Computed values

Compound; Symmetry; Case; Method; Atomic volume [Å3/atom]
GaCo2LiO4; C2/m; (001) biaxial strain, ε = +2%; r2SCAN; 10